First-principles data

| formula | space group | case | functional | calculated minimum direct energy gap [eV] |
|---|---|---|---|---|
| marcasite-type osmium diphosphide | - | (010) slab, 8.8 Å film | HSE06 | 1.288 |
| AuHO2 | Pmn21 | atomically thin sheet, 3 layers | rVV10 | 1.432 |
| ordered Hf0.5Zr0.5O2 | - | (010) thin film, about 7 Å thick ({100} on the underlying tetragonal axes) | HSE06 | 5.201 |
| ordered Ga0.8Al0.2P | I-4m2 | (100) slab, 3.9 Å film | PBEsol | 1.953 |